Calculated properties

* MnZnSe2 (R3m), neutral Zn vacancy, 28-atom cell: PBEsol (remark: not the ground state) total spin magnetic moment of the cell 33 μB, largest single-site spin moment (m_max) 4.089 μB
* orthorhombic Hf2Ta3C5 (Immm, No. 71), (010) slab, film thickness 6.8 Å: PET-OMat-S (machine-learned potential) specific surface energy 1.4 J m⁻²
* CuPt-ordered Ga2PAs, (11-20) slab, film thickness 7.8 Å: PBE specific surface energy 0.6 J m⁻²
* sinoite (disilicon dinitride oxide), (110) slab, film thickness 18.8 Å: PBE0@PBE calculated direct band gap 6.245 eV
* trigonal Ti2VCN2 (P-3m1, No. 164), (10-10) slab, film thickness 10.4 Å: PBE (remark: doubtful) calculated electronic band gap 0.0 eV
* trigonal HgZnSe2 (P3m1, No. 156), (11-20) slab, film thickness 6.2 Å: PBE CBM depth below vacuum 4.1 eV
* orthorhombic Sb2Se3 (antimony selenide) (Pnma, No. 62), isolated sheet, 2 layers thick: PBE+D3(BJ) calculated electronic band gap 0.8 eV [measured: bulk Sb2Se3 (Pnma): band gap = 1.2 eV (300 K)]
* monoclinic InGaO3: HSE06@PBE calculated electronic band gap 3.4 eV [measured: band gap = 3.3 eV (β-Ga2O3 type, approximate)]
* OsSe2 (Pa-3), neutral Os vacancy, 24-atom cell: rev-vdW-DF2 (remark: doubtful) density of electronic states g(E) within roughly 0.4 eV on either side of the Fermi level 0.358 states/eV per atom
* γ-lithium aluminate, (001) slab, film thickness 7.8 Å: PBEsol ionization potential 6.3 eV
* orthorhombic In3PSb2 (Imm2, No. 44): SevenNet-0 (machine-learned potential) lowest zone-centre optic mode frequency (negative when imaginary) 42.79 cm^-1
* Cd3Zn3S5Se (P3m1), neutral Zn vacancy (next to 3 S and 1 Se), 36-atom cell: PBE+D3 (remark: doubtful: the moment doesn't fit the electron count, so bands are partly filled on this k-mesh) total spin magnetic moment of the cell 0.888 μB, largest single-site spin moment (m_max) 0.171 μB